* Ti2PtSi2 [P4/mbm], (100) surface, 6.2 Å film: PET-MAD-S 1.6 (machine-learned potential) γ_surf 2.11 J/m²